| Crystal | Case | Theory | Remark | Result |
|---|---|---|---|---|
| AlMe2Cl/Si(111):F with one F on every top Si atom | coverage 0.87 per nm², intact | RPA+rSE@PBEsol//r²SCAN+rVV10 | not checked against measurements; an idealized termination; counts from the monomer, though the vapour can be largely dimers; at best metastable, as a reacted form is lower in r2SCAN+rVV10 | adsorption energy (negative if bound) -0.47 eV |
| HBr on am-SiO₂ with a surface OH concentration of 4.1×10¹⁴ cm⁻² | coverage 0.69 per nm², intact | RPA@PBEsol//r²SCAN+rVV10 | not checked against measurements; one small patch, and a learned potential made the glass; the surface is metastable, as it has a lower form | adsorption energy (negative if bound) -0.26 eV |
| O2 adsorbed on Rh(111) precovered with 1.3 (Cp) per nm² | 1.57 nm² cell | rev-vdW-DF2 | this method missed its lab check on clean surfaces | adsorption energy (negative if bound) -1.83 eV |
| SiMeCl3 adsorbed on bare α-Al2O3(0001) | coverage 0.73 per nm², intact | HSE06-D3//r²SCAN+rVV10 | not checked against measurements; at best metastable, as a reacted form is lower in r2SCAN+rVV10 | adsorption energy (negative if bound) -1.11 eV |
| HNEtMe adsorbed on bare Cu(111) | coverage 1.14 per nm², intact | r²SCAN+rVV10 | this method missed its lab check | adsorption energy (negative if bound) -1.07 eV |
| SiCl₄/a-Si₃N₄ (4.3 F nm⁻², 4.3 NH nm⁻²) | coverage 0.86 per nm², intact | CCSD(T)-corrected RPA+rSE//r²SCAN+rVV10 | not checked against measurements; one small patch, and a learned potential made the glass; the surface is metastable, as it has a lower form | adsorption energy (negative if bound) -0.41 eV |
| SiMe3Cl adsorbed on bare amorphous InGaZnO4 | coverage 0.86 per nm², intact | ωB97M-V//r²SCAN+rVV10 | not checked against measurements; one small patch, and a learned potential made the glass; at best metastable, as a reacted form is lower in r2SCAN+rVV10 | adsorption energy (negative if bound) -1.21 eV |
| GaMe3 adsorbed on hydroxylated monoclinic ZrO2(-111), with 4.5 bridging OH per nm² | coverage 0.75 per nm², intact | RPBE-D3//r²SCAN+rVV10 | not checked against measurements; a bond of the surface opens | adsorption energy (negative if bound) -1.10 eV |
| NMe3 adsorbed on bare monoclinic WO3(001) | coverage 0.92 per nm², intact | rev-vdW-DF2//r²SCAN+rVV10 | - | adsorption energy (negative if bound) -0.90 eV |
| NH3 adsorbed on Ru(0001) precovered with 1.9 acac per nm² | 1.59 nm² cell, acac: acetylacetonate | r²SCAN+rVV10//rev-vdW-DF2 | the same calculation in rev-vdW-DF2 missed its lab check on clean surfaces | adsorption energy (negative if bound) -1.72 eV |
| adsorbed HF on Mo(110) with preadsorbed F at 7.1 atoms/nm² | 1.12 nm² cell | optB88-vdW//rev-vdW-DF2 | the same calculation in rev-vdW-DF2 missed its lab check on clean surfaces; the layer rearranges into a higher form than its reference, and a lower one may exist; an adsorbed state may be short-lived | adsorption energy (negative if bound) -0.33 eV; change in adsorption energy from the clean surface (positive if weaker) 0.00 eV |
| N₂O on the unhydroxylated, clean rutile TiO₂(110) slab | coverage 0.87 per nm², intact | ωB97M-V//r²SCAN+rVV10 | depends on the slab's thickness | adsorption energy (negative if bound) -0.57 eV |
| SiMe3(OMe) adsorbed on bare CoSi2(111), ending in a Si-Co-Si trilayer | coverage 0.91 per nm², intact | vdW-DF2 | not checked against measurements | adsorption energy (negative if bound) -0.46 eV |
| SiH3(NMe2) adsorbed on TiN(111), with a full layer of O in the places of the next N, and H on one O in three | coverage 1.08 per nm², intact | r²SCAN+rVV10 | not checked against measurements; an idealized termination | adsorption energy (negative if bound) -0.94 eV |
| O3 adsorbed on chlorinated monoclinic HfO2(-111), with 2.3 terminal Cl and 6.9 bridging Cl per nm² | coverage 0.76 per nm², intact | rev-vdW-DF2//r²SCAN+rVV10 | not checked against measurements; at best metastable, as a reacted form is lower in r2SCAN+rVV10 | adsorption energy (negative if bound) -0.21 eV |
| Al(CH₃)₂Cl/NiAl(110) adsorption system (Al/Ni-terminated, 8.5 CO/nm² preadsorbed) | 0.94 nm² cell | rev-vdW-DF2 | this method missed its lab check on clean surfaces | adsorption energy (negative if bound) -0.58 eV |
| dimethylaminotrimethylsilane (DMATMS) inhibitor on uncovered Ti(0001) | coverage 0.84 per nm², intact | r²SCAN+rVV10 | this method missed its lab check; the slab's magnetism is unchecked; the slab's magnetism is probably much exaggerated; at best metastable, as a reacted form is lower in r2SCAN+rVV10 | adsorption energy (negative if bound) -0.96 eV |
| HCHO on CH-precovered Ir(111) (3.9 CH/nm²) | 1.03 nm² cell | RPBE//rev-vdW-DF2 | the same calculation in rev-vdW-DF2 missed its lab check on clean surfaces | adsorption energy (negative if bound) -0.05 eV |